Calculated properties

(1 -1 0) Ba$_2$Sc$_2$SnS$_6$ surface [P-1] by r²SCAN -> surface energy σ 0.48 J m-2
(11-20) LiBe$_3$NOF$_8$ surface [R3] by r2SCAN+D3 -> surface energy σ 0.28 J m-2
(1 0 -1) CuNb$_3$O$_8$ surface [P2$_1$/c] by r²SCAN -> surface energy σ 0.87 J m-2
(2 1 1) BiRhSe surface [P2$_1$3] by r2SCAN+rVV10 (remark: may be polar) -> surface energy σ 1.29 J m-2
(1 0 2) CuZn$_2$GaS$_4$ surface [I-42m] by r²SCAN -> surface energy σ 0.59 J m-2
(10-13) MgHfO$_2$ surface [P6$_3$/mmc] by GGA-PBEsol -> surface energy σ 1.44 J m-2
(20-25) LiDy$_2$NbO$_6$ surface [R3] by r²SCAN -> surface energy σ 1.10 J m-2
(21-37) Fe$_4$CoNi$_2$ surface [R-3m] by r²SCAN -> surface energy σ 2.50 J m-2
(11-22) PaOs$_3$B surface [P-6m2] by r2SCAN+rVV10 -> surface energy σ 2.41 J m-2
TlAuS2 [I-42d], (001) surface by r2SCAN+rVV10 (remark: perhaps lowered by a distortion) -> surface energy σ 0.26 J m-2
(4 0 1) PdSiSe$_3$ surface [C2/m] by r2SCAN+rVV10 -> surface energy σ 0.19 J m-2
(0001) ordered AgTa$_{0.5}$Nb$_{0.5}$S$_2$ surface [P-6m2] by r²SCAN -> surface energy σ 0.57 J m-2
SnGeSbP [P4mm], (100) surface by r2SCAN+rVV10 -> surface energy σ 0.65 J m-2
(11-20) Pd$_2$Ga$_2$Al surface [P-3m1] by r²SCAN -> surface energy σ 1.23 J m-2
(0 1 0) Cs$_2$LuGaO$_4$ surface [Cc] by r²SCAN -> surface energy σ 0.83 J m-2
(0 0 1) ZnFeOF$_3$ surface [P2$_1$/m] by r2SCAN+U -> surface energy σ 0.49 J m-2